{"formula": "a-InGaZnO₄ model prepared by cooling at 270 K/ps", "case": "O atom (bonded to 1 In and 2 Zn at 1.93 to 2.17 Å), pristine, quenched model 4", "xc": "r²SCAN with semicore states", "remark": "such values missed their lab check; a learned potential made the glass", "NQCC C_Q for ¹⁷O [MHz]": -3.26}
{"formula": "amorphous In-Ga oxide (In:Ga = 1:5)", "case": "O atom (bonded to 3 Ga at 1.82 to 1.89 Å), defect-free, quenched sample 1", "xc": "r²SCAN", "remark": "such values missed their lab check; a learned potential made the glass", "NQCC C_Q for ¹⁷O [MHz]": 5.28, "electric-field-gradient (EFG) asymmetry η": 0.19}
{"formula": "a-In–Ga–Zn–O with cation ratio In:Ga:Zn = 10:1:1", "case": "O atom (bonded to 1 In and 2 Ga at 1.82 to 2.20 Å), pristine, quenched model 1", "xc": "HSE06 on r²SCAN geometries", "remark": "such values missed their lab check; a learned potential made the glass", "NQCC C_Q for ¹⁷O [MHz]": 4.77}
{"formula": "a-In–Ga–Zn–O with cation ratio In:Ga:Zn = 3:1:1", "case": "O atom (bonded to 2 In, 1 Ga and 1 Zn at 1.97 to 2.15 Å), pristine, quenched model 2", "xc": "r²SCAN with semicore states", "remark": "such values missed their lab check; a learned potential made the glass", "NQCC C_Q for ¹⁷O [MHz]": 2.59}
{"formula": "amorphous In-Ga-Zn oxide (In:Ga:Zn = 2:3:1)", "case": "O atom (bonded to 1 In and 2 Ga at 1.86 to 2.15 Å), defect-free, quenched sample 2", "xc": "r²SCAN", "remark": "such values missed their lab check; a learned potential made the glass", "NQCC C_Q for ¹⁷O [MHz]": 5.16, "electric-field-gradient (EFG) asymmetry η": 0.29}
{"formula": "amorphous In-Ga-Zn oxide (In:Ga:Zn = 5:1:6)", "case": "O atom (bonded to 1 In, 1 Ga and 1 Zn; to 2 In, 1 Ga and 1 Zn without the defect; 2.62 Å from the defect) at an O vacancy holding two H (charge 0; as two H on metals; the missing O was bonded to 2 In and 1 Ga; nearest metals Ga at 1.8 Å, In at 2.1 Å, Zn at 3.0 Å, In at 3.2 Å and Zn at 3.4 Å)", "xc": "LAK on r²SCAN geometries", "remark": "such values missed their lab check; a learned potential made the glass; includes a lasting rearrangement of the glass", "NQCC C_Q for ¹⁷O [MHz]": 5.72}
{"formula": "amorphous In-Ga-Zn oxide (In:Ga:Zn = 2:1:1)", "case": "O atom (bonded to 2 In and 1 Zn at 1.90 to 2.13 Å), defect-free, quenched sample 3", "xc": "r²SCAN with semicore states", "remark": "such values missed their lab check; a learned potential made the glass", "NQCC C_Q for ¹⁷O [MHz]": 5.37}
{"formula": "In-Ga-O in the amorphous phase (In:Ga at. ratio 1:1)", "case": "O atom (bonded to 2 In and 1 Ga at 1.81 to 2.21 Å), pristine, quenched model 2", "xc": "r²SCAN", "remark": "such values missed their lab check; a learned potential made the glass", "NQCC C_Q for ¹⁷O [MHz]": 4.26, "electric-field-gradient (EFG) asymmetry η": 0.40}
{"formula": "a-In–Ga–Zn–O with cation ratio In:Ga:Zn = 1:3:2", "case": "O atom (bonded to 1 In, 1 Ga and 1 Zn at 1.83 to 2.07 Å), pristine, quenched model 5", "xc": "HSE06 on r²SCAN geometries", "remark": "such values missed their lab check; a learned potential made the glass", "NQCC C_Q for ¹⁷O [MHz]": 5.43}
{"formula": "amorphous In-Zn oxide (In:Zn = 1:5)", "case": "O atom (bonded to 1 In and 3 Zn; 2.73 Å from the defect) at an O vacancy holding two H (charge 0; as two H on metals; the missing O was bonded to 3 In; nearest metals In at 2.0 Å, In at 2.3 Å, In at 2.8 Å, Zn at 3.5 Å and Zn at 3.6 Å)", "xc": "HSE06 on r²SCAN geometries", "remark": "such values missed their lab check; a learned potential made the glass", "NQCC C_Q for ¹⁷O [MHz]": 3.51}
{"formula": "In-Ga-O in the amorphous phase (In:Ga at. ratio 2:1)", "case": "O atom (bonded to 1 In and 2 Ga; to 1 In and 3 Ga without the defect; 3.64 Å from the defect) at interstitial H (charge -1; as a hydroxyl; nearest metals In at 2.4 Å, In at 2.5 Å, In at 2.6 Å, Ga at 2.8 Å and In at 3.1 Å)", "xc": "HSE06 on r²SCAN geometries", "remark": "such values missed their lab check; a learned potential made the glass; the structure isn't a minimum in HSE06; it may ionize in a larger cell; metals trap two of the electrons, and in HSE06 such forms are almost never as stable as charge +1", "NQCC C_Q for ¹⁷O [MHz]": -3.17}
{"formula": "In-Ga-O in the amorphous phase (In:Ga at. ratio 3:1)", "case": "O atom (bonded to 2 In and 1 Ga; to 3 In and 1 Ga without the defect; 2.91 Å from the defect) at an O vacancy (charge +2; the missing O was bonded to 3 In; nearest metals In at 2.3 Å, In at 2.4 Å, In at 2.5 Å, In at 2.8 Å and Ga at 3.7 Å)", "xc": "HSE06 on r²SCAN geometries", "remark": "such values missed their lab check; a learned potential made the glass", "NQCC C_Q for ¹⁷O [MHz]": 4.61}
{"formula": "a-In–Ga–Zn–O with cation ratio In:Ga:Zn = 4:1:1", "case": "O atom (bonded to 4 In at 2.08 to 2.50 Å), pristine, quenched model 2", "xc": "r²SCAN", "remark": "such values missed their lab check; a learned potential made the glass", "NQCC C_Q for ¹⁷O [MHz]": -2.54, "electric-field-gradient (EFG) asymmetry η": 0.42}
{"formula": "a-In–Ga–Zn–O with cation ratio In:Ga:Zn = 1:2:1", "case": "O atom (bonded to 2 In and 1 Ga; 3.69 Å from the defect) at an O vacancy holding one H (charge -1; as H on metal; the missing O was bonded to 2 In and 1 Ga; nearest metals Ga at 1.6 Å, In at 1.9 Å, In at 2.3 Å, In at 3.2 Å and Zn at 3.3 Å)", "xc": "r²SCAN", "remark": "such values missed their lab check; a learned potential made the glass; metals trap two of the electrons, and in HSE06 such forms are almost never as stable as charge +1", "NQCC C_Q for ¹⁷O [MHz]": 4.75, "electric-field-gradient (EFG) asymmetry η": 0.27}
{"formula": "Ga-Zn-O in the amorphous phase (Ga:Zn at. ratio 5:1)", "case": "O atom (bonded to 3 Ga at 1.86 to 2.07 Å), pristine, quenched model 1", "xc": "HSE06 on r²SCAN geometries", "remark": "such values missed their lab check; a learned potential made the glass", "NQCC C_Q for ¹⁷O [MHz]": -4.83}
{"formula": "a-In–Ga–Zn–O with cation ratio In:Ga:Zn = 2:2:1", "case": "O atom (bonded to 2 In and 1 Ga; 2.80 Å from the defect) at interstitial H (charge -1; as a hydroxyl; nearest metals Ga at 2.3 Å, In at 2.7 Å, Ga at 2.9 Å, In at 2.9 Å and Ga at 2.9 Å)", "xc": "LAK on r²SCAN geometries", "remark": "such values missed their lab check; a learned potential made the glass; metals trap two of the electrons, and in HSE06 such forms are almost never as stable as charge +1", "NQCC C_Q for ¹⁷O [MHz]": 4.85}